crystal; symmetry; functional; volume per atom [A^3/atom]
Ga3AlIn2Sb3As3; P1; SevenNet-l3i5 (machine-learned potential); 28.7
VNi; Pmma; SevenNet-l3i5 (machine-learned potential); 11.7
ordered Cs1.5K0.5In3; I-4m2; PET-OMat-S (machine-learned potential); 42.8
Ga3InAs3Sb; Cm; PBEsol; 25.5
In3GaAl8As12; Cm; PBEsol; 24.1
BiI2Br; P1; SCAN+rVV10; 40.7
ScNbGe; I4/mmm; PBEsol; 18.3
Y6Pd4MgGa; I4/mmm; HISS; 22.8
FeNi5Pt; Imm2; SevenNet-0 (machine-learned potential); 11.7
Rh4PdGa5; P4/mmm; PET-OMat-S (machine-learned potential); 14.3
SnGe2SSe5; Cm; PET-MAD-S 1.6+D3(BJ) (machine-learned potential); 23.4
SnAsS; P-1; rev-vdW-DF2; 27.0
CsRb2MgBr5; Immm; HSE06; 38.0
BaCu2Sb2Se6; P-1; r²SCAN; 32.0
Y2RhGa3; P6_3/mmc; r2SCAN+rVV10; 18.5
IrBiS; Pca2_1; r²SCAN; 19.8